## HfSeTe (P2$_{1}$/m), isolated sheet, N = 2 layers
r2SCAN+D3(BJ) results
cleavage energy: 0.3 J/m²

## benitoite-type BaSi$_{4}$O$_{9}$, gallium replacing silicon (6-fold site), 1 of 8 replaced
vdW-DF-cx results
calculated widest gap near the Fermi level: 4.501 eV
calculated gap between filled and empty levels: 0.000 eV

## hexagonal Pd$_{2}$Si, rhenium replacing silicon (site 2 of 2), dopant: Re, 5.56%
GGA-PBEsol results
density of states within about 0.4 eV of the Fermi level: 0.263 states/eV per atom

## Hf3RuCu2 (P4/mmm), (101) surface, 9.1 Å film
r²SCAN results
calculated band gap: 0.0 eV

## Rh3Ga (I4/mmm), (100) surface, 5.7 Å film
GGA-PBEsol results
surface energy: 2.3 J/m²

## Cr$_{23}$C$_{6}$ (Fm-3m), germanium replacing chromium (12-fold site), 1 of 23 replaced
vdW-DF3-opt2 results
density of states within about 0.4 eV of the Fermi level: 0.822 states/eV per atom

## Zr$_{2}$Ir$_{6}$B (111) surface (Fm-3m), thickness t = 4.6 Å
HSE results
calculated band gap: 0.0 eV

## RbTlCdSe$_{2}$ (C2/m), phosphorus replacing selenium (3-fold site), 1 of 12 replaced
r²SCAN results
lattice constant a: 17.77 Å
lattice constant b: 4.451 Å
lattice constant c: 9.875 Å
mean distance from the doped site to its 3 nearest neighbours: 2.639 Å
change in volume per atom: -0.986 %

## Ti3Sn (Pm-3m), La substituting for Ti, 1 in 24
DFT-LDA results
density of states within about 0.4 eV of the Fermi level: 1.493 states/eV per atom

## Ir2ZnGa (P4/mmm), (110) surface, 8.5 Å film
r2SCAN+SOC results
work function: 5.0 eV

## Sc$_{4}$Rh$_{2}$PdZn (R-3m), tantalum replacing scandium (next to 1 Pd, 4 Rh and 3 Zn), 1 of 16 replaced
r2SCAN+SOC results
remark: doubtful: it includes the strain energy of another functional's geometry
substitution energy: 1.3 eV

## PbGe2Se3 (Cmcm)
GGA-PBEsol results
volume: 24 Å³ per atom

## Be$_{3}$HgMgZnTe$_{6}$ (Cm)
r²SCAN results
remark: doubtful
electron effective mass: 0.44 electron masses

## NaPoSe$_{2}$ (001) surface (I4$_{1}$/amd), thickness t = 11.9 Å
HSE results
remark: doubtful
work function: 4.4 eV

## In5NAs3Sb (R3m), Si substituting for Sb, 1 in 4
HSE results
substitution energy: 0.8 eV

## CoPt$_{3}$Ni$_{3}$ (11-20) surface (R3m), thickness t = 5.3 Å
GAM results
work function: 4.7 eV